{"compound": "K4Tc2NCl9", "space_group": "P4/mmm", "method": "r2SCAN", "largest atomic moment [μB]": 0.72, "magnetisation [T]": 0.00, "lead of parallel spins over the best other order [meV per magnetic atom]": -58}